Calculated properties

Calculations on Ge (Fd-3m) with O on 1.56% of the Ge sites (6.8×10²⁰ cm⁻³) (periodic array of neutral dopants, at the undoped r2SCAN lattice, site symmetry mm2, no spin-orbit coupling, conduction band edge taken at L) with HSE06 on r²SCAN geometries (remark: not checked against measurements; another form is close in energy, and other methods may prefer it; one dopant per cell can't show mixed charge states) yield a number of itinerant carriers in the host bands per dopant of 0.00.

With r2SCAN meta-GGA, we obtain for an O atom (bonded to 2 In and 1 Ga; 3.15 Å from the defect) at an O vacancy (charge 0; the missing O was bonded to 3 Ga; nearest metals Ga at 1.5 Å, Ga at 1.8 Å, Ga at 2.4 Å, Ga at 2.9 Å and In at 3.6 Å) in a-In-Ga-O (cation ratio In:Ga = 1:5) (remark: not checked against measurements; a learned potential made the glass; with the core hole its sign may differ) an initial-state O 1s core-level binding energy shift relative to the O average in the defect-free film of -0.81 eV and an initial-state chemical shift of the O 1s XPS binding energy from the same atom's defect-free value of -0.14 eV.

With harmonic transition-state theory on optB88-vdW//rev-vdW-DF2, we obtain for the reaction TiCpCl2* → TiCl2* + (Cp)* on Si/Ti-terminated Ti5Si3(0001) (remark: the same calculation in rev-vdW-DF2 missed its lab check on barriers; the program warned about an electronic state; an adsorbate's ring lies on the surface, and has nearly left its metal) a log10 of the forward rate constant in s⁻¹ at 200 °C of 5.7, a log10 of the forward rate constant in s⁻¹ at 300 °C of 6.9 and a log10 of the forward rate constant in s⁻¹ at 400 °C of 7.8.

With ωB97M-V//ωB97X-D3(BJ), we obtain for the PCl2⁻ + NiPr2 dissociation channel of gas-phase PCl2(NiPr2)⁻ (remark: not checked against measurements) a ΔE of dissociation at 0 K of 2.29 eV.